orthorhombic YCoAl2 (Cmcm, no. 63), crystal structure from r2SCAN, cell edges a, c, b in order of increasing length; PBEsol + Boltzmann transport with a constant mean free path (remark: the same calculation in r2SCAN missed its lab check); weak-field ordinary Hall coefficient at 295 K with the magnetic field along the a axis: -3.48 ×10⁻¹⁰ m³/C; weak-field ordinary Hall coefficient at 295 K with the magnetic field along the b axis: 0.940 ×10⁻¹⁰ m³/C; normal Hall coefficient at 295 K in a weak magnetic field parallel to c (negative for n-type conduction): -1.08 ×10⁻¹⁰ m³/C; direction-averaged initial slope dρ_H/dB of the ordinary Hall resistivity at 295 K (negative if electron-like): -1.21 ×10⁻¹⁰ m³/C
orthorhombic Ca3Rh8B6 (Fmmm, no. 69), r2SCAN-relaxed structure, a < b < c; HSE06 + Boltzmann transport with a constant relaxation time (remark: the same calculation in r2SCAN missed its lab check on Hall coefficients for a constant mean free path); weak-field ordinary Hall coefficient at 295 K with the magnetic field along the a axis: 5.33 ×10⁻¹⁰ m³/C; weak-field ordinary Hall coefficient at 295 K with the magnetic field along the b axis: 1.12 ×10⁻¹⁰ m³/C; normal Hall coefficient at 295 K in a weak magnetic field parallel to c (negative for n-type conduction): 3.58 ×10⁻¹⁰ m³/C; direction-averaged initial slope dρ_H/dB of the ordinary Hall resistivity at 295 K (negative if electron-like): 3.34 ×10⁻¹⁰ m³/C
cubic Ni2Zn3Si (Fd-3m, no. 227), r2SCAN-relaxed structure; LAK + Boltzmann transport with a constant relaxation time (remark: the same calculation in r2SCAN missed its lab check on Hall coefficients for a constant mean free path); initial slope dρ_H/dB of the ordinary Hall resistivity at 295 K (negative if electron-like): 1.55 ×10⁻¹⁰ m³/C
tetragonal Mg2Ir5B2As (P4/mbm, no. 127), r2SCAN-relaxed structure; LAK + Boltzmann transport with a constant mean free path (remark: the same calculation in r2SCAN missed its lab check; may not be converged; so anisotropic that a polycrystal's value can lie far from the mean); weak-field ordinary Hall coefficient at 295 K with the magnetic field along the a axis: 2.16 ×10⁻¹⁰ m³/C; normal Hall coefficient at 295 K in a weak magnetic field parallel to c (negative for n-type conduction): -3.96 ×10⁻¹⁰ m³/C; direction-averaged initial slope dρ_H/dB of the ordinary Hall resistivity at 295 K (negative if electron-like): 0.121 ×10⁻¹⁰ m³/C